[transition-state theory on r²SCAN+rVV10] single Co adatom on Ge-substituted Cu(100) (Ge in 1/4 of the top layer) (remark: not checked against measurements; the adatom is metastable, as it's lower once it enters or rearranges the surface; the added element's arrangement is assumed; the prefactor is assumed, and may be tenfold off): site-exchange rate per path with a top-layer atom, 25 °C = 3.5e+06 s⁻¹, site-exchange rate per path with a top-layer atom, 100 °C = 5.9e+07 s⁻¹, site-exchange rate per path with a top-layer atom, 250 °C = 1.5e+09 s⁻¹, site-exchange rate per path with a top-layer atom, 400 °C = 8.9e+09 s⁻¹